| compound | space group | system | method | formation energy [eV/atom] |
|---|---|---|---|---|
| Ta2NaCsO6 | Fm-3m, #225 | - | r2SCAN meta-GGA | -2.71 |
| (SOCl2)2(Cl2) | P2/c | - | r2SCAN+D3 | -0.57 |
| SnCa5Sb2 | Pnma, #62 | spin-unpolarized | r2SCAN+rVV10 | -1.03 |
| Fe2ReCl10 | C2/m | - | r2SCAN+U+rVV10 | -0.94 |
| Ir2PrB2 | Fddd, #70 | - | DFT (PBE) | -0.71 |
| PbBaRaTeO6 | I-4, #82 | - | HSE06 hybrid DFT | -1.88 |
| FeBiBa2O6 | R-3m, #166 | - | r2SCAN+U | -2.15 |
| CdCu2La2 | P4/mbm, #127 | - | r2SCAN meta-GGA | -0.25 |
| CdLa2Se4 | I-42d, #122 | - | r2SCAN meta-GGA | -1.81 |
| Pt2YbSb | P6_3/mmc, #194 | - | DFT (PBE) | -0.78 |
| Sr2EuPbO | P4/mmm | - | r2SCAN+rVV10 | -1.70 |
| MgTiSCl3 | Pc | - | r2SCAN+U+rVV10 | -1.88 |
| Au2AgKSe2 | P2/c, #13 | - | HSE06 hybrid DFT | -0.52 |
| Al9Y3Li2 | Immm, #71 | - | DFT (PBE) | -0.37 |
| NiLi2N | P6/mmm, #191 | - | r2SCAN meta-GGA | -0.39 |
| BaFeTeO6 | C2 | - | r2SCAN+U | -1.82 |